Simulation summary

YAlTaNbO<sub>8</sub> (space group P2, #3) was studied in MACE-MPA-0 (machine-learned potential) (remark: without LO-TO splitting), where its highest optical phonon frequency at Γ equals 783 cm⁻¹. ordered GeS<sub>0.375</sub>Se<sub>0.625</sub> (space group C2/m, #12) was studied in HSE06 hybrid DFT, where its calculated minimum direct energy gap equals 0.154 eV.